Calculated properties

crystal  space group  system  theory  volume [Å³/atom]
Ni2WCu  P4/mmm  -  SCAN  11.8
ZrHfO4  Pc  -  DFT-PBEsol  11.5
YLa3O4F4  I4mm  -  SCAN+rVV10  15.2
In2PAs  R3m  +1% equibiaxial strain in (0001)  DFT-PBEsol  27.1